Calculated properties

crystal	symmetry	case	theory	result
Al₅Zn₃	R3̄m, No. 166	-	HISS	volume 15.8 A^3/atom
Ti5Se4	I4/m	Ir substituting for Ti (12-fold site), 1 in 15	LDA	DOS within ~0.4 eV of EF 0.806 states/eV per atom